compound; space group; case; functional; remark; result
reaction Ru(dmbd)(CO)3(g) + 15 H2O(g) → Ru(s) + 9 CO2(g) + 20 H2(g); -; dmbd: 2,3-dimethylbutadiene; rev-vdW-DF2; this method missed its lab check, putting depositions too far uphill; "electronic energy change of the reaction, ΔE 6.65 eV; Gibbs reaction energy at 200 °C, all gases at 1 bar each -3.38 eV; Gibbs reaction energy at 300 °C, all gases at 1 bar each -4.73 eV; Gibbs reaction energy at 400 °C, all gases at 1 bar each -6.13 eV"
amorphous Si3N4 film surface with NH2 and NH site densities of 4.3 and 4.3 nm⁻², respectively; -; "reaction [C2H3O2]* + MoF6 → F* + [C2H3O2]MoF5 at a full inhibitor layer of acetic acid (bound by AcOH + NH2* → C2H3O2* + NH3; 4.3 per nm²), at a gas pressure of 10 Pa, in a 1.16 nm² simulation cell"; transition-state theory on rev-vdW-DF2//r2SCAN+rVV10; "not checked against measurements; from a constrained structure, not a true saddle; its edge-sharing tetrahedra may be unusually reactive; one patch of a glass that a learned potential made; the slab has a lower form; with estimated vibrations"; log k (base 10, k in s⁻¹) for the surface reaction from the adsorbed state at 400 °C 2.5
SiH4* → SiH3* + H* on Rh(111) precovered with 9.9 Si/nm²; -; A = 1.01 nm²; RPBE//rev-vdW-DF2; not checked against measurements; reaction energy with each species adsorbed separately -0.94 eV
aqueous reaction HF + H8O12Si4 (SMILES O[Si]1(O)O[Si](O)(O)O[Si](O)(O)O[Si](O)(O)O1) → Si(OH)3(OSi(OH)2(OSi(OH)2(OSiF(OH)2))); -; non-ionized species at 1 mol·L⁻¹ in pure water, solvent not modeled explicitly; ωB97M-V/SMD//B3LYP-D4; "checked against only a few measurements; the continuum hydrates HF too weakly"; "free energy of reaction ΔG_r (T = 25 °C) -14.3 kJ/mol; electronic energy of reaction -54.1 kJ/mol"
dissociation of adsorbed AlF2I into adsorbed AlFI and F on the Al/Ir-terminated IrAl(110) surface; -; -; harmonic transition-state theory on r2SCAN+rVV10//rev-vdW-DF2; "the same calculation in rev-vdW-DF2 missed its lab check on barriers; a pose with a barely broken bond is lower"; "log10 k_f(200 °C) in s⁻¹ -0.7; log10 k_f(300 °C) in s⁻¹ 1.7; log10 k_f(400 °C) in s⁻¹ 3.3"
Ga2O3 in the amorphous phase; -; "O atom (neighbours Ga at 1.85 Å (which has 4 O), Ga at 1.89 Å (4 O), Ga at 2.05 Å (5 O); 3.57 Å from the defect) at an O vacancy (charge 0; the missing O was bonded to 2 Ga; nearest metals Ga at 1.3 Å, Ga at 1.6 Å, Ga at 3.0 Å, Ga at 3.5 Å and Ga at 3.7 Å), spectrum broadened by 1 eV, photon energies calibrated using the experimental ZnO peak"; r2SCAN with half a core hole; "not checked against measurements; a learned potential made the glass; includes a lasting rearrangement of the glass"; "O K-edge absorption cross section at the 1st of 5 peaks 1.05 Mb; O K-edge absorption cross section at the 2nd of 5 peaks 0.97 Mb; peak absorption cross section σ_peak at the oxygen K edge (3rd peak out of 5) 1.05 Mb; absolute height of the 4th of 5 oxygen K-edge XAS peaks 1.05 Mb; absolute height of the 5th of 5 oxygen K-edge XAS peaks 0.39 Mb"
amorphous In-Ga-Zn oxide (In:Ga:Zn = 1:2:1); -; "O atom (bonded to 3 Ga; 3.51 Å from the defect) at interstitial H (charge -1; as a hydroxyl; nearest metals Ga at 2.4 Å, In at 2.5 Å, Ga at 3.0 Å, In at 3.3 Å and Ga at 3.3 Å)"; HSE06 on r2SCAN geometries; "such values missed their lab check; a learned potential made the glass; metals trap two of the electrons, and in HSE06 such forms are almost never as stable as charge +1; includes a lasting rearrangement of the glass"; C_Q(¹⁷O) 5.58 MHz
loss of one H atom from adsorbed SiH2I to the Cu(111) surface, leaving SiHI* and H*; -; -; RPBE//rev-vdW-DF2; -; activation energy from the adsorbed reactant 0.52 eV
anatase TiO2; I41/amd, no. 141; H interstitial, chemical potentials referenced to the elemental phases; rev-vdW-DF2 with HSE06 band edges; not checked against measurements; "defect formation energy at mid-gap -1.13 eV; ground-state defect charge for E_F − E_V = E_g/2 1 e"
gas-phase ion-pair formation e⁻ + TiCl3(OtBu) → TiCl3⁻ + OtBu⁺ (rearranged) + e⁻; -; -; ωB97M-V//ωB97X-D3(BJ); not checked against measurements; thermochemical threshold E_th(0 K) 7.68 eV
W; Im-3m, no. 229; isolated [100] nanowire with a diameter of 0.62 nm, made, periodic cell containing 6 atoms; r²SCAN; not checked against measurements; "energy per atom relative to the bulk crystal at 0 K 2.356 eV/atom; excess energy normalized by the nominal surface area at 0 K 3.66 J/m²"
zinc-blende CdS; F-43m, no. 216; As interstitial, chemical potentials referenced to the elemental phases; HSE; "a lower state may be missing; not checked against measurements"; "defect formation energy at mid-gap 2.65 eV; ground-state defect charge for E_F − E_V = E_g/2 1 e; E_f(q = +1, E_F = E_VBM) 1.59 eV; E_f(q = 0, E_F = E_VBM) 3.15 eV"
reaction SeO3(g) + e⁻ → SeO2⁺(g) + O⁻(g) + e⁻; -; -; B2GP-PLYP-D3(BJ)//ωB97X-D3(BJ); not checked against measurements; thermochemical threshold E_th(0 K) 12.37 eV
butanal adsorbed on Si(100)-(2×1), with one H on each dimer atom; -; coverage 0.85 per nm², reacted: C4H9O (with H from the surface, on Si); rev-vdW-DF2//r2SCAN+rVV10; "not checked against measurements; other products may be lower"; reactive adsorption energy relative to the gas-phase molecule (negative = exothermic) -1.77 eV
amorphous Ga-Zn oxide (Ga:Zn = 2:1); -; Ga atom (bonded to 4 O at 1.83 to 1.86 Å), defect-free, quenched sample 1; r2SCAN with semicore states; "such values missed their lab check; a learned potential made the glass"; ⁷¹Ga NMR quadrupolar coupling parameter C_Q -10.8 MHz
Al1 Rh1; Pm-3m, no. 221; one F atom captured by the Al monovacancy; r²SCAN; not checked against measurements; "base-10 logarithm of the number of vacancies per host atom needed to bind half of the fluorine atoms at 100 °C -21.3; base-10 logarithm of the number of vacancies per host atom needed to bind half of the fluorine atoms at 400 °C -12.2; base-10 logarithm of the number of vacancies per host atom needed to bind half of the fluorine atoms at 800 °C -8.0"
Hf0.5Zr0.5O2 in the tetragonal P42/nmc structure with Mg replacing 9.38% of the cations, charge-balanced by vacancies on 4.69% of the O sites; -; zero stress, one Zr15Hf14Mg3O61 special quasirandom structure (SQS); HSE; the same calculation in r2SCAN+rVV10 missed its lab check; "orientationally averaged static dielectric constant, clamped cell 36.0; minimum principal static dielectric constant (clamped, constant strain) 20.2; intermediate principal value of the clamped static dielectric tensor 35.6; greatest principal value of the static relative permittivity tensor at zero strain change 52.1"
product complex of the gas-phase protolysis Ir(C2H4)2Cp + N2H4 → Ir(NH2NH)(C2H4)2 + CpH; -; multiplicity = 1; ωB97X-D3(BJ); -; "distance between the H and C atoms that become bonded in the reaction 1.10 Å; MBO of the H–C bond that forms in the reaction 0.92"
an isolated pair of neutral Ca and Pt atoms; -; lowest electronic state found, classical scattering by the repulsive part of the potential, by centre-of-mass energy; scalar-relativistic LDA; not checked against measurements; "cross section for momentum transfer at an energy of 100 eV 4.13 Å²; cross section for momentum transfer at an energy of 300 eV 2.67 Å²; cross section for momentum transfer at an energy of 1000 eV 1.51 Å²; cross section for momentum transfer at an energy of 3000 eV 0.799 Å²"
reaction Ti(N(CH3)2)3(Cp)* → Ti(CH3NCH2)(N(CH3)2)2(Cp)* + H* on Al-terminated Al3Ti(110); -; -; rev-vdW-DF2; -; "C-H bond length in the transition state (breaking bond) 1.57 Å; abs(ν_imag) at the TS, rigid slab 1141 cm^-1; net atomic Bader charges summed over the adsorbate in the transition state -1.19 e; ΔE_ZPE‡ for the forward reaction -0.19 eV"
HCOOH* → COOH* + H* on Mo(110) precovered with 10.7 O/nm²; -; A = 1.12 nm²; harmonic transition-state theory on r2SCAN+rVV10//rev-vdW-DF2; "the same calculation in rev-vdW-DF2 missed its lab check on clean surfaces' barriers; the layer rearranges into a lower form than its reference; the layer has a lower arrangement that the search missed; the barrier may be far too high, as the path may not begin at the reactant's lowest pose; counts from the reactant's rearranged layer; the top may be too high, as its layer is in a higher form than the reactant's"; "log10 k_f(200 °C) in s⁻¹ 5.8; log10 k_f(300 °C) in s⁻¹ 7.0; log10 k_f(400 °C) in s⁻¹ 7.9; log10 of the reverse rate coefficient in s⁻¹ per surface site at 300 °C, for unit coverages of the reacting species -0.5"
1,3-dimethylimidazol-2-ylidene adsorbed on amorphous Al2O3 with 7.2 OH per nm²; -; adsorbed without dissociation, 0.90/nm²; r2SCAN+rVV10; "one small patch, and a learned potential made the glass; the surface is metastable, as it has a lower form"; "adsorbate net charge from Bader analysis 0.04 e; ΔE_vac on adsorption -1.33 eV"
hydroxylated (101) surface of α-cristobalite SiO2, 4.9 OH nm⁻², all single silanols; -; "reaction O-HfCl3* + tBuOH → O-HfCl2(OtBu)* + HCl (co-reactant's ligand exchange; following O-H* + HfCl4 → O-HfCl3* + HCl; the grafted Hf is bonded to one O and one OH of the surface), surface supercell of 1.63 nm²"; r2SCAN+rVV10; -; "transition-state interatomic distance of the H–Cl bond made in the reaction 1.67 Å; transition-state interatomic distance of the Hf–O bond made in the reaction 2.05 Å; transition-state interatomic distance of the O–H bond broken in the reaction 1.10 Å; transition-state interatomic distance of the Hf–Cl bond broken in the reaction 3.64 Å; lower limit of the transition-state imaginary frequency 49 cm^-1"
antipolar orthorhombic (Pbca) Hf0.5Zr0.5O2 with Ca on 3.12% of the cation sites and compensating vacancies on 1.56% of the O sites; -; clamped to the polar phase's (111) plane at +1% biaxial strain, in its own lowest orientation, one quasi-random Zr16Hf15CaO63 cell; r²SCAN; not checked against measurements; "minimum pseudocubic lattice parameter 5.066 Å; intermediate pseudocubic lattice constant 5.119 Å; longest pseudocubic lattice parameter 5.286 Å"